First-principles data

BLYP run on rhombohedral Al2NP (R3m, No. 160) finished: K_0 = 98 GPa